We ran DD-PBE0 on HSE06 geometries on Ti on Mg's site next to interstitial H in MgO (Fm-3m) (charge 0, spin 1/2, about Cs symmetry, nucleus: Mg with 1 H at 1.84 Å and 6 O at 2.09 to 2.26 Å, 2.87 Å from the atom with the most spin, mean of 2 alike) and found that its ²⁵Mg quadrupolar coupling constant CQ is -2.94 MHz and its ∫(ρ↑ − ρ↓) dV over the atom's Voronoi cell is 0.003 electrons.